| crystal | space group | functional | result |
|---|---|---|---|
| NiPt3 | #123 | DFT (r2SCAN) | nearest-neighbour Ni–Pt distance 2.60 Å; nearest-neighbour Pt–Pt distance 2.74 Å |
| Y2RuIrAl | #44 | DFT (r2SCAN) | nearest-neighbour Ru–Al distance 2.52 Å; nearest-neighbour Ir–Al distance 2.54 Å; nearest-neighbour Y–Ir distance 2.97 Å |
| FeTc2F8 | P-1 | r²SCAN+U | nearest-neighbour Tc–F distance 1.94 Å; nearest-neighbour Fe–F distance 2.02 Å |
| La2ScZn | #44 | DFT (r2SCAN) | nearest-neighbour Sc–Zn distance 2.78 Å; nearest-neighbour La–Zn distance 3.26 Å |
| InRhPuO6 | #163 | r²SCAN+U | nearest-neighbour Rh–O distance 2.01 Å; nearest-neighbour Pu–O distance 2.10 Å; nearest-neighbour In–O distance 2.18 Å |
| Rb3Sc3PaS8 | #166 | r²SCAN+rVV10 | nearest-neighbour Sc–S distance 2.61 Å; nearest-neighbour Pa–S distance 2.72 Å; nearest-neighbour Rb–S distance 3.30 Å |
| TlCuScS3 | P21/m | DFT (r2SCAN) | nearest-neighbour Cu–S distance 2.27 Å; nearest-neighbour Sc–S distance 2.55 Å; nearest-neighbour Tl–S distance 3.11 Å |
| Li3Sm2DyTe6 | #12 | r²SCAN+rVV10 | nearest-neighbour Li–Te distance 3.02 Å; nearest-neighbour Dy–Te distance 3.07 Å; nearest-neighbour Sm–Te distance 3.12 Å |